Simulation summary

We ran r2SCAN+D4 on AuSbSe [Pca21] and found that its formation energy per atom is -0.2 eV per atom.
We ran DFT-r2SCAN on Sr₂La₂MgSn₃O₁₂ [P1, no. 1] and found that its formation energy per atom is -2.8 eV per atom.
We ran HSEsol on Na2InAlTe4 [I-42m] and found that its formation energy per atom is -0.8 eV per atom.
We ran r2SCAN+U on Sr₂GdCu₂NbO₈ [I4/mcm, no. 140] and found that its formation energy per atom is -2.7 eV per atom.
We ran r2SCAN+rVV10 on Zr₃SnO₈ [Fmm2, no. 42] and found that its formation energy per atom is -3.3 eV per atom.
When stannite Cu₂BeSnS₄ is calculated with r2SCAN+rVV10, the formation energy per atom is -0.6 eV per atom.
Experiment gives Sc2O2S (P63/mmc) a formation enthalpy of -3.789 eV/atom (hexagonal, 298 K). When Sc2O2S [P63/mmc] is calculated with DFT-r2SCAN, the formation energy per atom is -3.3 eV per atom.
We ran DFT-r2SCAN on Sc₂Pd₅Ag [Pbam, no. 55] and found that its formation energy per atom is -0.8 eV per atom.
We ran r2SCAN+U on Sr₃FeWO₇ [I4mm, no. 107] and found that its formation energy per atom is -2.7 eV per atom.
We ran DFT-r2SCAN on MnPtO₄ [I4₁md, no. 109] and found that its formation energy per atom is -1.3 eV per atom.
We ran DFT-r2SCAN on SrGeSe₂ [P2₁/c, no. 14] and found that its formation energy per atom is -1.3 eV per atom.
When NaMgBO₃ [C2/c, no. 15] is calculated with r2SCAN+rVV10, the formation energy per atom is -2.7 eV per atom.
We ran DFT-r2SCAN on ThNiSi2 [Cmcm] and found that its formation energy per atom is -0.9 eV per atom.
When LaPr₃Al₄O₁₂ [R32, no. 155] is calculated with DFT-r2SCAN, the formation energy per atom is -3.6 eV per atom.
We ran DFT-r2SCAN on melilite-type Ca₂ZnSi₂O₇ and found that its formation energy per atom is -3.0 eV per atom.
We ran DFT-r2SCAN on Mn₃AsH [P4/mmm, no. 123] and found that its formation energy per atom is -0.2 eV per atom.